First-principles data

Calculations on a surface Zr atom (bonded to 6 O; 1.4 Å below the surface's top heavy atom; one of 9 alike) of clean monoclinic ZrO2(-111) surface with r²SCAN ΔSCF on r²SCAN+rVV10 geometries (remark: its lab check passed, but had no case like this; less sure for a transition metal in a compound) yield an EB(Zr 3d5/2) − EB(substrate Zr 3d5/2) of 0.02 eV, an initial-state term of ΔEB(Zr 3d5/2) relative to the substrate line of -0.08 eV and a Zr 3d5/2 core-level shift from the substrate line (final-state part only) of 0.10 eV.